DFT results

Ni3Pd4 (No. 12) by r2SCAN => site magnetic moment (max.) 1.06 μ_B, J_s 0.49 T, magnitude of the spin polarization at the Fermi level 73 %, magnetic energy difference ΔE = E_other − E_FM (lowest-energy other order) 41 meV per magnetic atom
MgTiAs2O6 (No. 156) by r2SCAN => total (electronic + ionic) dielectric constant 22.6
RaPbF6 (Cmme) by r2SCAN => magnetic moment 0.00 Bohr magnetons per atom
CaFeF5 (No. 14) by r2SCAN+U => site magnetic moment (max.) 4.03 μ_B, J_s 0.00 T, magnetic energy difference ΔE = E_other − E_FM (lowest-energy other order) -36 meV per magnetic atom
Lu2Ge2O7 (lutetium pyrogermanate) (No. 12), (111) face by r2SCAN => E_surf 1.25 J m-2
RbTlGa2Te3 (P2/m), (111) surface by r2SCAN+rVV10 => E_surf 0.33 J m-2
TlPb2InSe4 (No. 12) by r2SCAN => mean atomic volume 28.9 Å^3/atom
tetragonal tantalum oxyphosphate by r2SCAN => ΔH_f -2.79 eV/atom
LaGaO3 (lanthanum gallate) (No. 221) by r2SCAN => ρ 7.30 g/cm3, atomization energy per atom 5.98 eV/atom; vs measured: LaGaO3 (perovskite, Pnma): density = 7.208 g/cm³ (from unit-cell volume)
BaSe2 (barium diselenide) (No. 15), temperature: 600, bands: hse06, carriers: electrons, doping: 19 by strained cells' levels (r2SCAN, without spin-orbit coupling) => deformation potential constant E_1 for electrons 1.6 eV
HfW2O8 (C2/c) by r2SCAN+U => ρ 7.78 g/cm3, signed distance to the hull of all other phases (positive above) 24 meV/atom
Mg8Ti3TaCO7N4 (No. 156) by r2SCAN => calculated energy gap 0.00 eV